First-principles data

rVV10 predicts that C10H6As4S4 (No. 69) has an energy of formation of 0.2 eV/atom.
HSE06 gives AlGaInScS6 (No. 146) an energy of formation of -1.1 eV/atom.
PBEsol gives In3Ga3P2Sb4 (No. 8) an energy of formation of -0.1 eV/atom.
PBEsol predicts that La5As4P (No. 139) has an energy of formation of -1.5 eV/atom.
PET-OMat-S (machine-learned potential) predicts that Ga2ZnBaGe (No. 22) (F222 order) has an energy of formation of -0.4 eV/atom.
mBEEF predicts that Zn2SnPbTe4 (No. 160) (remark: doubtful: it includes the strain energy of another functional's geometry) has an energy of formation of -0.2 eV/atom.
r2SCAN predicts that Al2NP (No. 160) has an energy of formation of -0.8 eV/atom.
PBEsol gives PtIrLaSi2 (No. 129) an energy of formation of -1.1 eV/atom.